Compound; Symmetry; System; Method; Remark; Result
ZnGaInO₄; #10; Si_Ga-Oᵢ, Ga and Zn ordered in rows, charge 0, spin 1/2, about C1 symmetry, nucleus: Zn with 5 O at 2.00 to 2.28 Å, 2.36 Å from the atom with the most spin; r2SCAN on HSE06 geometries; this charge is never the stable one; "zinc-67 nuclear quadrupole coupling constant (NQCC) -10.3 MHz; site spin magnetisation (Voronoi-cell integration) 0.015 electrons"
non-crystalline In-Ga oxide of metal composition In:Ga = 1:1; -; "In atom (neighbours O at 2.04, 2.11, 2.18, 2.28 and 2.39 Å; H at 1.95 Å; nearest metal Ga at 2.95 Å; 1.95 Å from the defect) at interstitial H (charge 0; as H on metal; nearest metals In at 1.9 Å, Ga at 2.3 Å, In at 2.5 Å, Ga at 2.9 Å and In at 3.1 Å)"; DFT-r2SCAN; "a learned potential made the glass; the structure isn't a minimum in HSE06; this method's Ga and In couplings were 30 to 70% too small in two measured radicals; the isotropic part lacks core polarization; this form is never the stable one in HSE06"; "¹¹⁵In isotropic hyperfine coupling constant -386 MHz; ¹¹⁵In A-tensor principal value (smallest by absolute value) -316 MHz; ¹¹⁵In hyperfine coupling tensor principal component (intermediate in magnitude) -417 MHz; ¹¹⁵In hyperfine coupling tensor principal component (largest in magnitude) -426 MHz"
the gas-phase dissociation CF2I⁻ → CFI⁻ + F; -; -; ωB97M-V//ωB97X-D3(BJ); not checked against measurements; ΔE_diss(0 K) 5.11 eV
CO₂* decomposition into CO* and O* on iridium (111) precovered with 5.8 CO nm⁻²; -; 1.03 nm² cell; RPBE//rev-vdW-DF2; -; "reaction barrier measured from the adsorbed reactant 1.45 eV; Ea,rev (from separately adsorbed products) 1.27 eV; apparent activation barrier, referenced to the gas-phase reactant 1.50 eV; ΔEa,app (covered − clean), with gas-phase reference states 0.41 eV"
SiC; P63mc; I1 stacking fault on (0001), repeated every 48 Å; HSE06 on r2SCAN geometries; -; calculated Eg without the fault 3.160 eV
gas-phase dissociation PGMEA → CH3CHOC(O)CH3 + CH2OMe; -; parent molecule: 1-methoxy-2-propyl acetate; r2SCAN-D4//ωB97X-D3(BJ); not checked against measurements; bond dissociation energy (BDE) at 0 K 3.18 eV
a-Al₂O₃ with a surface OH coverage of 7.2 per nm²; -; "reaction O-H* + MoO2Cl2 → O-MoO2Cl* + HCl at a full inhibitor layer of butanoic acid (bound by nPrCOOH + OH* → C4H7O2* + H2O; 4.5 per nm²), 1.11 nm² cell, gas at 10 Pa"; transition-state theory on optB88-vdW//r2SCAN+rVV10; "not checked against measurements; from a constrained structure, not a true saddle; one patch of a glass that a learned potential made; the constraint may raise the top; the slab has a lower form; the true top may be higher; with estimated vibrations"; "log10 of the net turnover frequency in s⁻¹ at 250 °C, neglecting competing reactions -19.3; log10 of the net turnover frequency in s⁻¹ at 400 °C, neglecting competing reactions -15.1; log10 of the net turnover frequency in s⁻¹ at 550 °C, neglecting competing reactions -12.3"
gaseous TiCl3(NCO); -; name: trichloro(isocyanato)titanium; ωB97M-V without VV10//ωB97X-D3(BJ); not checked against measurements; mean static electronic polarizability volume α′ 15.7 Å³